Simulation summary

Q: What does HSE06 on r²SCAN geometries give for an In atom (neighbours O at 2.05, 2.08, 2.11, 2.16 and 2.22 Å; nearest metal Ga at 3.00 Å; 5.55 Å from the defect) at an O vacancy (charge +1; the missing O was bonded to 2 In and 1 Ga; nearest metals In at 2.0 Å, In at 2.2 Å, Ga at 2.8 Å, Zn at 3.8 Å and Zn at 4.0 Å) in low-density amorphous InGaZnO₄ (5.53 g/cm³) (remark: not checked against measurements; a learned potential made the glass; this method's Ga and In couplings were 30 to 70% too small in two measured radicals; the isotropic part lacks core polarization; this form is never the stable one in HSE06)?
A: The Fermi contact term for ¹¹⁵In is 23.6 MHz, the ¹¹⁵In A-tensor principal value (smallest by absolute value) is 22.0 MHz, the ¹¹⁵In HFCC (intermediate-magnitude principal component) is 22.3 MHz and the strongest principal hyperfine coupling to the indium-115 nucleus is 26.5 MHz.